(10-15)[1-210] symmetric tilt boundary in hexagonal close-packed Ru, mode I loading normal to the GB, 0 K, lateral lattice clamped, bicrystal with 60 sites, narrowest span 2.7 Å, interboundary distance 12 Å, 450 eV cutoff / r²SCAN (remark: not checked against measurements; usually a few % past an instability) / ideal tensile strength (the highest normal stress) 29.3 GPa
perfect crystal of fcc Cu, strained along the (321) normal at 0 K, transverse cell clamped, shear-free, in the smallest cell so no slip can occur / r²SCAN (remark: not checked against measurements) / ideal tensile strength (the highest normal stress) 22.4 GPa
W (Im-3m), ordered alloy with Ni substituting for 1 of 16 W atoms, neutral W15Ni supercell, space group Pm-3m, uniaxial tension along [100], transverse stresses relaxed / PBEsol (remark: not checked against measurements; earlier instabilities weren't tested) / ideal tensile strength (first peak of the true stress) 23.6 GPa / engineering tensile strain at the peak stress 12.5 % / change in the ideal tensile strength from the pure host's -20.8 %
SiO2 (P41212), α-cristobalite structure, in tension along [001], other stresses relaxed / RPBE (remark: the same calculation in r2SCAN missed its lab check; in r2SCAN an instability sets in before the peak) / ideal tensile strength (first peak of the true stress) 50.7 GPa
Mo (Im-3m), ordered alloy with Ta substituting for 1 of 16 Mo atoms, neutral Mo15Ta supercell, space group Pm-3m, uniaxial tension along [100], transverse stresses relaxed / r²SCAN (remark: not checked against measurements; earlier instabilities weren't tested) / ideal tensile strength (first peak of the true stress) 31.2 GPa / engineering tensile strain at the peak stress 13.4 %
Re (P63/mmc), under uniaxial tension along [10-10], all other stress components relaxed / RPBE (remark: the same calculation in r2SCAN missed its lab check; in r2SCAN the structure is unstable, or nearly so, even before it's strained; earlier instabilities weren't tested) / ideal tensile strength (first peak of the true stress) 43.5 GPa
AlN (P63mc), ordered alloy with C substituting for 1 of 8 Al atoms, Al7CN8 on the wurtzite lattice, uncharged Cm cell, tensile loading in the [0001] direction, other stresses held at zero / r²SCAN (remark: not checked against measurements; the cell distorts with no load, and only one orientation of that was followed; earlier instabilities weren't tested) / ideal tensile strength (first peak of the true stress) 32.9 GPa / engineering tensile strain at the peak stress 12.5 % / change in the ideal tensile strength from the pure host's -23.0 %
GeTe (R3m), polar rhombohedral structure, uniaxial tension along [10-1-1], other stresses relaxed / RPBE (remark: the same calculation in r2SCAN missed its lab check; the functionals may not fail in the same way) / ideal tensile strength (first peak of the true stress) 0.87 GPa